Computed values

We ran r2SCAN meta-GGA on a (0001)-oriented surface of Cr5Si (space group #164) and found that its surface energy σ is 2.36 J m⁻².